First-principles data

With r2SCAN meta-GGA, we obtain for an In atom (bonded to 5 O; 3.42 Å from the defect) at an O vacancy holding one H (charge -1; as H on metal; the missing O was bonded to 1 In, 1 Ga and 1 Zn; nearest metals In at 1.9 Å, Ga at 2.1 Å, Zn at 2.1 Å, Ga at 2.8 Å and Ga at 3.2 Å) in a-InGaZnO4 (remark: not checked against measurements; a learned potential made the glass; it may ionize in a larger cell; metals trap two of the electrons, and in HSE06 such forms are almost never as stable as charge +1; without the cell's charged background, about 0.2 eV higher per unit of positive charge; with the core hole its sign may differ) an In 1s binding energy shift in the initial-state approximation, relative to the In mean in the pristine film of -0.09 eV and an In 1s BE shift (initial state only, same atom, defective minus pristine) of -0.20 eV.